Calculated properties

| formula | functional | oxygen coverage θ_O [ML] |
|---|---|---|
| oxygen adlayer formed by exposing Ru(0001) to 1 langmuirs of O2 at 450 K | kinetic Monte Carlo on PET-MAD (a learned potential) | 0.26 |
| oxygen adlayer formed by exposing W(110) to 30 langmuirs of O2 at 400 K | kinetic Monte Carlo on the mean of r2SCAN and BEEF-vdW | 0.75 |